Computed values

According to PBE, B1 Na3 S3 (C2/c, #15) has a bulk elastic modulus of 18 GPa. According to PBE, L12 NbRh₃ has a bulk elastic modulus of 253 GPa.